LAK on r2SCAN geometries gives In2O3:Te (Ia-3, [Te] = 9.5×10²⁰ cm⁻³, 3.12% of In sites) (ordered neutral dopants, site CN = 6 (O neighbors), undoped-host lattice (r2SCAN), site sym. 3, w/o SOC) (remark: not checked against measurements; another form is close in energy, and other methods may prefer it; one dopant per cell can't show mixed charge states) a number of delocalised electrons contributed per dopant of 1.
TASK on r2SCAN geometries gives bulk AlAs (F-43m) in which 1.56% of the aluminum sites are occupied by silicon (impurity density 3.4×10²⁰ cm⁻³) (periodic dopants in the neutral charge state, lattice vectors of the r2SCAN-relaxed undoped host, spin-orbit effects omitted) (remark: not checked against measurements) a number of delocalised electrons contributed per dopant of 1.
LAK on r2SCAN geometries predicts that P4̅m2 InAlP2 with Te at 1.4×10²¹ cm⁻³ on 6.25% of P sites (ordered alloy supercell, periodic charge-neutral doping, pristine r2SCAN lattice constants, SOC not included) (remark: not checked against measurements) has a number of delocalised electrons contributed per dopant of 1.
TASK on r2SCAN geometries gives bulk AlP (F-43m) in which 1.56% of the aluminum sites are occupied by silicon (impurity density 3.8×10²⁰ cm⁻³) (periodic dopants in the neutral charge state, lattice vectors of the r2SCAN-relaxed undoped host, spin-orbit effects omitted) (remark: not checked against measurements) a number of delocalised electrons contributed per dopant of 1.
DFT-r2SCAN predicts that bulk GaP (F-43m) in which 3.12% of the phosphorus sites are occupied by sulfur (impurity density 7.7×10²⁰ cm⁻³) (periodic dopants in the neutral charge state, lattice vectors of the r2SCAN-relaxed undoped host, spin-orbit effects omitted) (remark: not checked against measurements) has a number of delocalised electrons contributed per dopant of 1.
HSE06 on r2SCAN geometries gives Al:CdS in the wurtzite (P6₃mc) phase at [Al] = 1.2×10²¹ cm⁻³ (6.25% of the Cd sites) (periodic doping, neutral charge state, lattice vectors held at pristine r2SCAN+rVV10 values, SOC off) (remark: not checked against measurements) a number of delocalised electrons contributed per dopant of 1 and a theoretical Eg (undoped host) of 2.215 eV.
LAK on r2SCAN geometries predicts that As-doped SnO2 (P42/mnm, 2.08% of Sn sites substituted, 5.7×10²⁰ cm⁻³) (periodic dopants in the neutral charge state, lattice vectors of the r2SCAN-relaxed undoped host, spin-orbit effects omitted) (remark: not checked against measurements) has a number of delocalised electrons contributed per dopant of 1.
LAK on r2SCAN geometries gives Cl-substituted cubic ZnS (F-43m) ([Cl] = 4.0×10²⁰ cm⁻³, 1.56% of S sites) (periodic dopants in the neutral charge state, lattice vectors of the r2SCAN-relaxed undoped host, spin-orbit effects omitted) (remark: not checked against measurements) a number of delocalised electrons contributed per dopant of 1.